CdHgSSe [P3m1] / DFT-r2SCAN / computed VBM–CBM gap 0.22 eV
Hf2Ni2Sn [P4/mbm] / MACE-MPA-0 (machine-learned potential) / atomic volume 16.9 A^3/atom
(001) B19 MoIr surface, 19.2 Å film / DFT-PBEsol / electron work function 5.10 eV
InGa3N4 [P3m1], Sn substituting for Ga (Sn_Ga) (site 3 of 3), 1 in 12 / DFT-PBEsol / a-axis length 3.285 Å / lattice parameter c 10.83 Å / average nearest-neighbor distance at the 4-coordinate dopant site 2.077 Å / volume change per atom 2.411 %
AgGaTe2 [I-42d] / DFT-PBEsol / shear modulus (VRH average) 18.25 GPa / Young's modulus (Voigt–Reuss–Hill average) 48.71 GPa / C11 65.72 GPa / C12 41.59 GPa / C13 41.45 GPa / C33 61.93 GPa
MoReS4 [C2/m], sheet, 2 layers / optB88-vdW / electron work function 4.65 eV
chalcopyrite GaAlP2 / r2SCAN+D3(BJ) / formation energy per atom -0.62 eV atom⁻¹
AgAu [P4/mmm] / r2SCAN+rVV10 / bulk modulus B 141 GPa
NaAgH2O2 [C2] / DFT (LDA) (remark: doubtful: it relaxed to a cell whose proportions differ from the given one's by over 8%) / DOS within ~0.4 eV of E_F 0.034 states/eV per atom
Ti2N2S [Cmc21] / DFT-PBE / highest phonon frequency at q = 0 for the cell used in the calculation 762.1 1/cm
TaWSe4, neutral Ta-site vacancy (V_Ta) in a sheet, 36-atom cell, from the pure elements / DFT-PBE / defect formation energy 5.23 eV
(001) Nb2VSi6 surface [C222], 13.0 Å film / DFT-PBEsol / surface energy per unit area 2.42 J m⁻²